{"formula": "InGa5PAs5", "sg": "P2", "case": "Fe substituting for Ga (site 2 of 3), 1 in 10", "xc": "DFT (r2SCAN)", "total magnetic moment per cell [μB]": 4.996, "maximum local spin moment [μB]": 3.611}
{"formula": "Mg2ZnO3", "sg": "P-3m1", "case": "neutral H interstitial, 24-atom cell", "xc": "mBJ", "total magnetic moment per cell [μB]": 1, "maximum local spin moment [μB]": 0.215}
{"formula": "BaZn2B2O6", "sg": "P-1", "case": "Al substituting for Zn, 1 in 6", "xc": "DFT (r2SCAN)", "total magnetic moment per cell [μB]": 1, "maximum local spin moment [μB]": 0.101}
{"formula": "LiSc₂RuO₆", "sg": "P2₁/c, no. 14", "case": "neutral vacancy on the ruthenium sublattice (VRu), 40-atom simulation cell", "xc": "DFT (r2SCAN)", "remark": "not the ground state", "total magnetic moment per cell [μB]": 4, "maximum local spin moment [μB]": 1.212}
{"formula": "yttrium(III) selenide", "sg": "C2/m, no. 12", "case": "neutral vacancy on the selenium sublattice (VSe) (site 2 of 2), 30-atom simulation cell", "xc": "TM", "remark": "doubtful: the moment doesn't fit the electron count, so bands are partly filled on this k-mesh", "total magnetic moment per cell [μB]": 0.817, "maximum local spin moment [μB]": 0.089}
{"formula": "CoPtPdCu", "sg": "P4mm", "case": "Ni substituting for Co, 1 in 8", "xc": "SOGGA11", "remark": "doubtful", "total magnetic moment per cell [μB]": 18.68}
{"formula": "InGa2P3", "sg": "P3m1", "case": "neutral Ga vacancy (site 1 of 4), 36-atom cell", "xc": "DFT (r2SCAN)", "remark": "doubtful: the moment doesn't fit the electron count, so bands are partly filled on this k-mesh", "total magnetic moment per cell [μB]": 1.816, "maximum local spin moment [μB]": 0.247}
{"formula": "bismuth oxysulfide", "sg": "C2/c, no. 15", "case": "lead dopant on a bismuth site (PbBi), 1-in-16 replacement", "xc": "DFT (r2SCAN)", "remark": "doubtful", "total magnetic moment per cell [μB]": 0.999}
{"formula": "Mo4S5Se2Te", "case": "Cl substituting for Se (site 2 of 2) in a sheet, 1 in 8", "xc": "r²SCAN+rVV10", "total magnetic moment per cell [μB]": 1, "maximum local spin moment [μB]": 0.634}
{"formula": "zincblende gallium nitride", "sg": "F4̄3m, no. 216", "case": "cobalt dopant on a gallium site (CoGa), 1-in-16 replacement", "xc": "TASK", "total magnetic moment per cell [μB]": 4.001, "maximum local spin moment [μB]": 2.888}
{"formula": "Al₁₀Ge₂O₁₉", "sg": "Cmc2₁, no. 36", "case": "phosphorus dopant on an oxygen site (PO) (site 15 of 15), 1-in-38 replacement", "xc": "DFT (r2SCAN)", "remark": "doubtful: two programs disagree under PBEsol", "total magnetic moment per cell [μB]": 1}
{"formula": "Sr2ZnO2I2", "sg": "C2/m", "case": "Al substituting for Zn, 1 in 6", "xc": "DFT (PBEsol)", "total magnetic moment per cell [μB]": 1, "maximum local spin moment [μB]": 0.069}